Simulation summary

β-ZrSi in Cmcm, Ge substituting for Si, 1 in 12
functional: DFT (r2SCAN)
energy of substitution: 0.28 eV

barium platinum arsenide Ba3PtAs4 in C2/m, point defect Au_Pt, 1-in-5 replacement
functional: vdW-DF3-opt2
remark: doubtful: it includes the strain energy of another functional's geometry
energy of substitution: 0.75 eV

tetragonal spinel GeCu2O4, point defect P_Cu, 1-in-8 replacement
functional: DFT-PBEsol
remark: doubtful: it relaxed to a cell whose proportions differ from the given one's by over 8%
energy of substitution: -1.10 eV

ordered In0.5Ga0.5As in Pmm2, point defect Bi_As (next to 3 Ga and 1 In), 1-in-12 replacement
functional: optB88-vdW
remark: doubtful: it includes the strain energy of another functional's geometry
energy of substitution: 0.85 eV